At the HSE06-D3(BJ)//r²SCAN+rVV10 with a ωB97M-V cluster correction level, the etch step (*O)2SiCl2 + HCl(g) → (*O)SiCl3 + *OH (HCl breaking the Si-O back bond) on α-quartz SiO2(0001) surface with 9.7 geminal OH groups per nm² (A_cell = 1.44 nm²) (remark: r2SCAN+rVV10 missed its lab check on barriers) shows an E_a (from the adsorbed state) of 1.76 eV, a TS energy relative to isolated reactants of 1.50 eV, a backward barrier of 0.54 eV and an effective barrier (largest energy rise from an earlier to a later state along the pathway) of 1.76 eV. At the r²SCAN+rVV10 level, the etch step (*N)2(*NH)SiCl + HF(g) → (*N)(*NH)SiClF + *NH (HF breaking the Si-N back bond (to *N)) on β-Si3N4(0001) with surface group densities of 6.0 nm⁻² for NH2 and 6.0 nm⁻² for NH (A_cell = 1.50 nm²) (remark: this method missed its lab check on barriers; a higher saddle may lie on the way; the saddle covers only a later part of the step) shows an E_a (from the adsorbed state) of 1.67 eV and a TS energy relative to isolated reactants of 0.85 eV.